Computed values

AlN, layered hexagonal, buckling suppressed by constraint, cation-site dopants Zn (16.7%) and Hf (16.7%), εxx = εyy = +1% referred to the wurtzite phase's (0001) plane, one SQS realization, Al32Zn8Hf8N48 | HSE06 on r2SCAN+rVV10 geometries (remark: not checked against measurements) | valence band maximum relative to that of the wurtzite film, aligned at the anions 0.70 eV | lowest unoccupied level with respect to that of the wurtzite film, using the anions for alignment -0.53 eV